Calculated properties

r2SCAN+rVV10 gives the reaction N2H4 → NHNH2* + H* (dissociative adsorption) on bare Cu(111) surface (0.88 nm² cell) a Bader charge of the reacting Cu atom at the transition state of 0.24 e, a Bader charge of the reacting N atom at the transition state of -0.69 e and a Bader charge of the reacting H atom at the transition state of -0.06 e.